{"compound": "ScYLa2", "space_group": "R3m, No. 160", "system": "(11-20)-oriented surface, film thickness 5.3 Å", "method": "r2SCAN", "mean density of states in a window of roughly ±0.2 eV centred on E_F [states/eV per atom]": 1.855}
{"compound": "CoRhRu", "space_group": "I4mm, No. 107", "system": "v_Ru[0], calculated in a cell of 27 atoms", "method": "r²SCAN+rVV10", "remark": "doubtful", "net spin magnetic moment per cell [μ_B]": 21.36}
{"compound": "InSiTe3", "space_group": "P-31m", "system": "Al substituting for Te, 1 in 18", "method": "vdW-DF", "remark": "doubtful: it includes the strain energy of another functional's geometry", "substitution energy E_sub [eV]": 1.27}
{"compound": "Sn16Ga2Ag9", "space_group": "Cm, No. 8", "system": "near configuration", "method": "r²SCAN+SOC", "remark": "doubtful: it includes the strain energy of another functional's geometry", "E_int of the pair (< 0 for attraction) [eV]": 0.048}
{"compound": "MgSc4Ag5", "space_group": "P4/mmm", "system": "Zr substituting for Sc (site 2 of 2), 1 in 16", "method": "r²SCAN+D3(BJ)", "remark": "doubtful: it includes the strain energy of another functional's geometry", "substitution energy E_sub [eV]": 0.79}
{"compound": "Cu3Pt3Co", "space_group": "R3m, No. 160", "system": "(11-20)-oriented surface, film thickness 4.0 Å", "method": "PBEsol", "average nearest-neighbor distance [angstrom]": 2.474, "film thickness t from the outermost nuclear positions [angstrom]": 2.712, "min. internuclear distance [angstrom]": 2.089}
{"compound": "Sn2Au2CuAg", "space_group": "C2/m, No. 12", "system": "Pd_Ag, substitution level 1/6", "method": "SevenNet-l3i5 (machine-learned potential)", "substitution energy E_sub [eV]": -0.69}
{"compound": "Al4PdSi", "space_group": "I41/amd, No. 141", "system": "(110)-oriented surface, film thickness 6.3 Å", "method": "LDA", "remark": "doubtful: it includes the strain energy of another functional's geometry", "surface energy σ [J/m^2]": 1.30}
{"compound": "SnAl3Sr2", "space_group": "R-3m, No. 166", "system": "Na_Sr, substitution level 1/8", "method": "N12-SX", "mean density of states in a window of roughly ±0.4 eV centred on E_F [states/eV per atom]": 0.342}
{"compound": "Ti6Rh7Al16", "space_group": "Fm-3m", "system": "Co substituting for Rh (site 1 of 2), 1 in 7", "method": "LDA", "substitution energy E_sub [eV]": 0.87}
{"compound": "ZnCdMg2O4", "space_group": "P3m1, No. 156", "system": "(11-20)-oriented surface, film thickness 8.3 Å", "method": "HSEsol", "theoretical energy band gap [eV]": 2.84}
{"compound": "Zn3Mg2S4Se", "space_group": "I-4m2, No. 119", "system": "(100)-oriented surface, film thickness 5.8 Å", "method": "HSE06", "conduction band minimum below the vacuum level [eV]": 3.11}